First-principles data

[B3LYP-D4/C-PCM] fourth intermediate in the aqueous cleavage of the Si-N bond of SiF3-NHCH3 (a cluster model of SiCN) by H3PO4, 3 further explicit waters, etchant at 1 mol/L, associative path; at this point: adduct: length of the Si–N bond to the leaving group = 1.948 angstrom
[r2SCAN with HSE06 band edges] ceria (CeO₂), Niᵢ (remark: a lower state may be missing): zero-phonon line for hole capture in charge state +1 = 2.14 eV, reorganisation energy λ for hole capture by a centre of charge +1 = 1.06 eV, mean energy of the phonons coupled to hole capture by a centre of charge +1 = 34 meV, Huang–Rhys factor (lower bound) for hole capture in the +1 charge state = 31.5, classical NMP hole-capture barrier (initial charge state +1) = 0.28 eV, PL FWHM (300 K, hole capture, initial charge +1) = 0.59 eV
[ωB97X-D3(BJ)] reactant-side complex (gas-phase ligand exchange, Pt(CH₂CHCH₂)₂ + AlH₃ → PtH(CH₂CHCH₂) + AlH₂(CH₂CHCH₂)), multiplicity = 1: r_Pt–C (bond cleaved in the reaction) = 2.14 angstrom, Mayer bond order (MBO) of the Pt–C bond cleaved during the reaction = 1.71, r_Al–H (bond cleaved in the reaction) = 1.60 angstrom, Mayer bond order (MBO) of the Al–H bond cleaved during the reaction = 0.93, d(Pt–H) for the bond formed by the reaction = 3.26 angstrom, Mayer bond order of the new Pt–H bond made by the reaction = 0.00
[DFT-r2SCAN] a-In-Ga-O (cation ratio In:Ga = 1:5), Ga atom (bonded to 4 O; 3.53 Å from the defect) at an O vacancy with two H 4.0 and 5.8 Å away (charge +2; as one H on metal and a hydroxyl; the missing O was bonded to 3 Ga; the metals nearest to the vacant site are Ga at 2.1 Å, Ga at 2.2 Å, Ga at 2.6 Å, Ga at 2.8 Å and Ga at 3.0 Å) (remark: not checked against measurements; a learned potential made the glass; includes a lasting rearrangement of the glass; without the cell's charged background, about 0.2 eV higher per unit of positive charge; with the core hole its sign may differ): initial-state Ga 1s core-level binding energy shift relative to the Ga average in the defect-free film = 0.22 eV, initial-state chemical shift of the Ga 1s XPS binding energy from the same atom's defect-free value = 0.34 eV
[harmonic transition-state theory on rev-vdW-DF2] dissociation of adsorbed CH₃CH₂I to adsorbed CH₃CHI and H on Ru(0001) with 2.5 preadsorbed acetylacetonate ligands per nm², 1.59 nm² cell, acac: acetylacetonate (remark: this method missed its lab check on clean surfaces' barriers; the barrier may be too high, as the path starts above the reactants' lowest state): base-10 logarithm of the forward reaction rate constant in s⁻¹ at 200 °C = -7.2, base-10 logarithm of the forward reaction rate constant in s⁻¹ at 300 °C = -3.8, base-10 logarithm of the forward reaction rate constant in s⁻¹ at 400 °C = -1.4, log₁₀(k_−1/s⁻¹), reverse step, per site with θ = 1 for each reacting adsorbate, T = 300 °C = 4.7, log10(sr) at 300 °C, with sr the reactive sticking coefficient without blocking by the layer = -6.5
[r2SCAN with semicore states] a-Ga-Zn-O (cation ratio Ga:Zn = 5:1), Ga atom (bonded to 4 O at 1.81 to 1.87 Å), non-defective cell, melt-quench realization 8 (remark: such values missed their lab check; a learned potential made the glass): ⁷¹Ga quadrupole coupling constant (C_Q) = 13.0 MHz
[DD-PBE0 on HSE06 geometries] GaP (gallium phosphide), Pt_Ga, charge +1, spin 1, about Cs symmetry, nucleus: P with 1 Pt at 2.32 Å and 3 Ga at 2.37 to 2.41 Å, 2.32 Å from the atom with the most spin, mean of 2 alike (remark: the ground state is unsure; the isotropic part lacks core polarization): isotropic ³¹P hyperfine coupling constant = 51.5 MHz, axial hyperfine parameter b of phosphorus-31 (with A∥ = a + 2b) = 28.5 MHz
[r2SCAN+rVV10 with HSE06 band edges] ordered In₀.₇₅Al₀.₂₅As (P4̄3m, #215), Be_In, ordered structure, atoms exchanged with the bulk elements (remark: not checked against measurements): midgap formation energy = 0.72 eV, preferred defect charge q with the electron chemical potential at mid-gap = -1 e
[BEEF-vdW on rescaled rev-vdW-DF2 geometries] Nb_Ti defect at a depth of 4.2 Å in Si-terminated C49-TiSi₂(021), axes labelled so that a < c < b (remark: the same calculation in rev-vdW-DF2 missed its lab check on pure metals; the real surface would probably be partly covered by its own adatoms): energy to replace one titanium atom with niobium using the elemental solids as reservoirs = 0.19 eV, segregation energy ΔE_seg referenced to a like site 4.5 Å beneath the surface (negative values favour this site) = -0.07 eV
[DFT-PBEsol] anatase-type TiO₂ with Ti-site co-doping by 3 V and 1 Li per 16 formula units, lowest-energy configuration found, zero stress (remark: the same calculation in r2SCAN+rVV10 missed its lab check; these methods wrongly put other TiO2 phases below rutile): energy difference ΔE relative to the rutile structure = -55.5 meV per formula unit
[transition-state theory with Eckart tunneling on PW6B95-D3(BJ)//ωB97X-D3(BJ)] gas-phase protolysis SiH3N(CH3)2 + (CH3)3CNH2 → SiH2(N(CH3)2)(NHC(CH3)3) + H2 (remark: the same calculation in ωB97M-V missed its lab check on rates): common logarithm of the high-pressure limiting rate coefficient in cm³ molecule⁻¹ s⁻¹ at 100 °C = -34.2, common logarithm of the high-pressure limiting rate coefficient in cm³ molecule⁻¹ s⁻¹ at 200 °C = -30.5, common logarithm of the high-pressure limiting rate coefficient in cm³ molecule⁻¹ s⁻¹ at 300 °C = -28.1, common logarithm of the high-pressure limiting rate coefficient in cm³ molecule⁻¹ s⁻¹ at 400 °C = -26.3
[DFT-r2SCAN] amorphous In-Zn oxide (In:Zn = 5:1), In atom (bonded to 5 O; to 4 O without the defect; 3.18 Å from the defect) at an O vacancy (charge +2; the missing O was bonded to 3 In; nearest metals In at 2.3 Å, In at 2.5 Å, In at 3.2 Å, In at 3.6 Å and In at 3.7 Å) (remark: such values missed their lab check, which had only other elements; a learned potential made the glass; includes a lasting rearrangement of the glass): ¹¹⁵In quadrupolar coupling constant C_Q = -252 MHz, η (EFG) = 0.53
[DFT-HSE06] ordered GeSe₀.₂₅S₀.₇₅ (P1̄, #2), Rh_Ge, ordered alloy, Wyckoff 2i, site coordination 2 S + 1 Se, d_avg = 2.48 Å (remark: a lower state may be missing): highest stable charge state = 1 e, lowest stable defect charge state = -3 e
[r2SCAN-D4/SMD//B3LYP-D4] the aqueous oxidation of the Si-H bond of SiH(GeH3)2-H (a cluster model of SiGe) by H2O2 with NH3, 3 further explicit waters, etchant at 1 mol/L, its parts already together, multistep oxidation (remark: this method missed its lab check): largest free energy barrier at 25 °C measured from the reactants or any preceding minimum = 66.6 kJ/mol, lg(k/s⁻¹) per bond from Eyring theory at 25 °C and c(preassociated etchant) = 1 mol/L = 1.1
[RPBE on r2SCAN+rVV10 geometries] w-ZnO(0001) parallel-plate capacitor (RuAl(110) plates, shorted, V = 0), 8-cation-plane slab, RuAl in the CsCl structure epitaxially strained to the slab, atomically abrupt contacts, no domain walls (remark: the same calculation in HSE06 missed its lab check; the electrode is strained by up to 6.2%; an electrode reconstructed; carriers spilled into the film in r2SCAN+rVV10, so barriers and fields reflect a pinned band edge, not the interface): electron barrier Φe at the interface with negative bound polarization charge = -1.01 eV, n-type Schottky barrier with polarisation pointing towards the interface = 0.08 eV, hole SBH at the interface on the tail side of the polarization vector = 1.92 eV, p-type Schottky barrier with polarisation pointing towards the interface = 0.83 eV
[HSE06-D3(BJ)//r2SCAN+rVV10] fivefold-coordinated site on the α-AlF₃ (011̄2) surface, reaction Al* + NMe3(g) → Al(NMe3)* at a top Al atom (originally bonded to 5 F), in-plane supercell area: 1.92 nm2 (remark: not checked against measurements): reaction energy of the ligand uptake step = -1.71 eV
[DFT-HSE06] HfZrO4 (Pc), Ta on Hf's site, net spin 1 μB at charge -2 and 0 μB at charge -3 (remark: one charge is never the lowest (negative U)): trap level Et − Ev (2-/3-) = 5.07 eV, trap depth Ec − Et (2-/3-) = 0.55 eV
[r2SCAN+rVV10//rev-vdW-DF2] N atom adsorbed on Ir(211) at a CHC precoverage of 3.7 nm⁻², periodic surface cell of 1.09 square nanometres (remark: the same calculation in rev-vdW-DF2 missed its lab check on clean surfaces; the search may have missed a lower arrangement of the layer): formation energy (reference species: NH₃(g), H₂(g)) = 1.01 eV, ΔΔE_ads vs. clean surface (positive = weaker binding) = 0.78 eV
[DFT-r2SCAN] amorphous In-Zn oxide (In:Zn = 2:1), In atom (neighbours O at 2.11, 2.13, 2.21, 2.25, 2.28 and 2.28 Å; nearest metal In at 3.26 Å; 2.57 Å from the defect) at interstitial H (charge +1; as a hydroxyl; nearest metals Zn at 2.5 Å, In at 2.6 Å, In at 2.6 Å, Zn at 2.7 Å and In at 2.8 Å) (remark: not checked against measurements; a learned potential made the glass; without the cell's charged background, about 0.2 eV higher per unit of positive charge; with the core hole its sign may differ): initial-state In 1s core-level binding energy shift relative to the In average in the defect-free film = -0.09 eV, initial-state chemical shift of the In 1s XPS binding energy from the same atom's defect-free value = 0.30 eV
[PBEsol ΔSCF on r2SCAN+rVV10 geometries] anatase TiO₂(001) hydroxylated to 4.7 terminal OH groups/nm², Ti atom (in Br3Ti; bonded to 3 Br, and to 2 O of the surface) of the adsorbed product of the step O-H* + TiBr4 → O-TiBr3* + HBr, adsorption density 0.78 nm⁻² (remark: not checked against measurements; the real surface's full reconstruction is left out; the product may have lower forms; less sure for a transition metal in a compound): ΔBE(Ti 2p3/2) vs. gas-phase TiBr₄ (reference Ti bonded to 4 Br) = -1.16 eV
[binary-encounter-Bethe (BEB) theory on G0W0 levels//ωB97X-D3(BJ)] gaseous HtBu-amd, name: N,N'-di-tert-butylacetamidine (remark: not checked against measurements): total ionization cross section at an incident electron energy of 70 eV = 34.0 Å², total ionization cross section at an incident electron energy of 100 eV = 33.0 Å², total ionization cross section at an incident electron energy of 200 eV = 26.0 Å², total ionization cross section at an incident electron energy of 500 eV = 15.2 Å², total ionization cross section at an incident electron energy of 1000 eV = 9.17 Å²
[DFT-r2SCAN] amorphous In-Ga-Zn-O (In:Ga:Zn = 2:1:2), Ga atom (bonded to 5 O; to 4 O without the defect; 3.13 Å from the defect) at interstitial H (charge +1; as a hydroxyl; nearest metals Zn at 2.4 Å, Zn at 2.5 Å, Zn at 2.5 Å, In at 2.6 Å and In at 3.0 Å) (remark: not checked against measurements; a learned potential made the glass; includes a lasting rearrangement of the glass; without the cell's charged background, about 0.2 eV higher per unit of positive charge; with the core hole its sign may differ): initial-state Ga 1s core-level binding energy shift relative to the Ga average in the defect-free film = -0.02 eV, initial-state chemical shift of the Ga 1s XPS binding energy from the same atom's defect-free value = -0.10 eV
[rev-vdW-DF2//r2SCAN+rVV10] a-HfO₂ with 6.7 OH/nm², reaction O-AlMe2* + H2O → O-AlMe(OH)* + CH4 (co-reactant's ligand exchange; following O-H* + AlMe3 → O-AlMe2* + CH4; the grafted Al is bonded to one O and one OH of the surface), 1.19 nm² simulation cell (remark: not checked against measurements; one patch of a glass that a learned potential made; other bonds change too): ΔE_rxn from the separated reactants to the separated products = -0.91 eV, reaction energy ΔE, separated reactants → adsorbed products (before desorption) = -1.08 eV, desorption energy of the gaseous product = 0.16 eV
[RPBE + harmonic transition-state theory on rescaled r2SCAN geometries and vibrations] IrO₂ (iridium oxide) (P4₂/mnm, #136), argon interstitial migration, along [001], the fastest diffusion direction (remark: not checked against measurements; the small cell strains the saddle, raising its energy; most of the impurity would be trapped at vacancies, so a measured diffusivity would be lower): log10 of the diffusion coefficient in m²/s at 100 °C = -9.3, log10 of the diffusion coefficient in m²/s at 400 °C = -8.1, log10 of the diffusion coefficient in m²/s at 800 °C = -7.6, diffusion activation energy Q (from the slope of the Arrhenius plot at 400 °C) = 0.19 eV, base-10 logarithm of the Arrhenius prefactor for diffusion in m²/s at 400 °C = -6.7